Computed values

formula  symmetry  system  functional  remark  result
RuZrSr<sub>2</sub>O<sub>6</sub>  No. 123  [001] axis strained uniaxially by -0.5%  SevenNet-l3i5 (machine-learned potential)  -  strain energy 0.274 meV/atom; σ<sub>uniaxial</sub> (tensile > 0) -1.291 GPa
Al<sub>2</sub>Ga<sub>4</sub>Sb<sub>2</sub>PN<sub>3</sub>  No. 6  [001] axis strained uniaxially by +1.6%  MACE-MPA-0 (machine-learned potential)  -  strain energy 1.265 meV/atom; σ<sub>uniaxial</sub> (tensile > 0) 1.324 GPa
Co3C  Pnma  -3.6% uniaxial strain along [100]  PBEsol  doubtful  strain energy 12.52 meV/atom
AlInNSb  No. 156  +2% axial strain along [0001] at fixed cross-section  PET-OMat-S (machine-learned potential)  -  strain energy 3.509 meV/atom; σ<sub>uniaxial</sub> (tensile > 0) 2.413 GPa
Pb3ZrTi2O9  Pmm2  +3% biaxial strain in the (010) plane, other dimensions held  r2SCAN  -  strain energy 14.64 meV/atom; average in-plane normal stress (+ tensile, − compressive) 5.624 GPa
TiSnBa<sub>2</sub>O<sub>6</sub>  No. 123  +1% biaxial strain parallel to (110), zero out-of-plane strain  PET-OMat-S (machine-learned potential)  -  strain energy 3.026 meV/atom; average in-plane normal stress (+ tensile, − compressive) 3.393 GPa
V2TaNbO8  Immm  -0.8% uniaxial strain along [001]  SevenNet-0 (machine-learned potential)  -  strain energy 0.149 meV/atom; σ<sub>uniaxial</sub> (tensile > 0) -0.429 GPa
NbTaAsP  No. 44  -1.6% (100) biaxial strain  PET-MAD-S 1.6 (machine-learned potential)  -  strain energy 7.893 meV/atom; average in-plane normal stress (+ tensile, − compressive) -4.771 GPa
Zn<sub>3</sub>Cd<sub>2</sub>MgO<sub>6</sub>  No. 8  [001] axis strained uniaxially by +1.5%  PBEsol  -  strain energy 0.725 meV/atom; σ<sub>uniaxial</sub> (tensile > 0) 1.232 GPa
2H-silicon carbide  No. 186  [11-20] axis strained uniaxially by -0.5%  GFN1-xTB (tight binding)  -  strain energy 0.313 meV/atom; σ<sub>uniaxial</sub> (tensile > 0) -1.772 GPa
ZnHgSSe  No. 160  -1.5% (0001) biaxial strain  PBEsol  -  strain energy 3.970 meV/atom; average in-plane normal stress (+ tensile, − compressive) -1.612 GPa
Ti<sub>8</sub>C<sub>5</sub>  No. 166  +1.5% (0001) biaxial strain  PET-OMAD-S (machine-learned potential)  -  strain energy 5.541 meV/atom; average in-plane normal stress (+ tensile, − compressive) 5.012 GPa
zinc rhodium oxide spinel  -  +2% biaxial strain parallel to (001), zero out-of-plane strain  CHGNet 0.3.0 (machine-learned potential)  -  strain energy 8.515 meV/atom; average in-plane normal stress (+ tensile, − compressive) 5.563 GPa
InScN<sub>2</sub>  No. 156  +2.4% (0001) biaxial strain  MACE-MPA-0 (machine-learned potential)  -  strain energy 10.19 meV/atom; average in-plane normal stress (+ tensile, − compressive) 4.117 GPa
W<sub>5</sub>Ti<sub>2</sub>  No. 69  +2% axial strain along [100] at fixed cross-section  EAM (force field)  -  strain energy 7.583 meV/atom; σ<sub>uniaxial</sub> (tensile > 0) 7.266 GPa
Pb<sub>4</sub>CuSe<sub>4</sub>S<sub>4</sub>  No. 160  -1.2% (0001) biaxial strain  PET-MAD-S 1.6 (machine-learned potential)  -  strain energy 1.737 meV/atom; average in-plane normal stress (+ tensile, − compressive) -0.895 GPa